First-principles data

pristine (111) facet of Al, ordered monolayer of the carboxylic acid C8H8O2 (R-COOH → RCOO* + ½ H2, R = benzyl), 4.15 molecules per nm², 2 per cell by rev-vdW-DF2 (remark: not checked against measurements) -> work function of the bare surface 4.24 eV